Computed values

Task: estimate the PET-OMat-S (machine-learned potential) result for Ag₂Au₅In₃Ni₂ (Imm2).
Answer: formation energy -0.09 eV per atom

Task: estimate the PBEsol result for Hg on the In site in BaInO₃ (Pm-3m) (on 1 of 7 sublattice sites).
Answer: density of states within about 0.4 eV of the Fermi level 0.740 states/eV per atom

Task: estimate the r2SCAN+D3(BJ) result for the (010) surface of In2SnTeO8 (Cmmm) (10.5 Å film).
Answer: surface energy 0.85 J/m²

Q: What does HSE06 give for Be₂MgN₂(10-11) surface (P-3m1) (9.1 Å thin film)?
A: The mean distance to the nearest neighbour is 1.814 Å, the distance between the film's outermost nuclei is 7.679 Å and the shortest distance between two atoms is 1.679 Å.

Task: estimate the HSE06+D3 result for a neutral Br vacancy in Al2S2ClBr (Cm) (36-atom cell).
Answer: mean outward shift of the defect site's first shell of neighbours -0.081 Å and largest shift of a host atom 0.175 Å

Q: What does MS0 give for a neutral vacancy on the W sublattice (site 2 of 2) in Ir₅TaW₄ (P4/mmm) (vs. pure elements, 40 atoms/cell) (remark: doubtful: it includes the strain energy of another functional's geometry)?
A: The formation energy is 3.60 eV.

Task: estimate the PBEsol result for a neutral vacancy on the Fe sublattice (site 1 of 3) in CoFe₃ (P4/nmm) (cell size N_atoms = 32).
Answer: density of states within about 0.4 eV of the Fermi level 0.792 states/eV per atom, spin polarisation near the Fermi level -12.52 %, net spin moment of the cell 71.11 μB and largest spin moment on one atom 2.666 μB

Q: What does HSE06 give for a (111)-oriented slab of Pt (platinum) (thickness ≈ 9 Å, Co substituted for the outermost Pt) (remark: doubtful: the cells may be in different spin or electronic states, so their differences needn't come from the stated change)?
A: The density of states within about 0.2 eV of the Fermi level is 0.412 states/eV per atom, the spin polarisation near the Fermi level is -31.85 % and the largest spin moment on one atom is 2.336 μB.